Simulation summary

* CuZn2WO6 [P1], neutral point defect V_O (site 5 of 6), periodic cell with 30 atoms: r²SCAN total magnetic moment per cell 1 μ_B, maximum local spin moment 0.594 μ_B
* WO3 [Pm-3m], point defect Mn_W, substituted fraction x = 1/8: SCAN+rVV10 (remark: doubtful: the cell isn't fully relaxed) total magnetic moment per cell 5 μ_B, maximum local spin moment 2.493 μ_B